{"formula": "MoS₆W₂", "case": "neutral S antisite on the Mo site in a sheet, 36-atom supercell", "xc": "r2SCAN", "EA [eV]": 4.9}
{"formula": "MoSeTe", "sg": "R3m", "case": "free-standing 2D crystal, 3L", "xc": "r2SCAN+D3(BJ)", "remark": "doubtful", "EA [eV]": 5.5}
{"formula": "pyrite FeS2", "sg": "Pa-3", "case": "(001) surface, 5.3 Å film", "xc": "PW91", "remark": "doubtful", "EA [eV]": 4.4}
{"formula": "Ge₂SiSn", "sg": "P3m1", "case": "(112̄0) slab, H-terminated 6.2 Å slab", "xc": "LDA", "EA [eV]": 3.1}
{"formula": "scheelite-type hafnium germanate", "case": "(001) slab, 7.8 Å thin film", "xc": "HSE06@PBE", "EA [eV]": 3.3}
{"formula": "Ge₂Li₂MgSn", "sg": "R3m", "case": "(112̄0) slab, 4.5 Å thin film", "xc": "PBE", "EA [eV]": 3.5}
{"formula": "chalcopyrite silver indium telluride", "case": "(110) slab, 9.0 Å thin film", "xc": "LDA", "EA [eV]": 4.2}
{"formula": "MgCd2ZnS4", "sg": "P3m1", "case": "(11-20) surface, 6.0 Å film", "xc": "PW91", "EA [eV]": 3.5}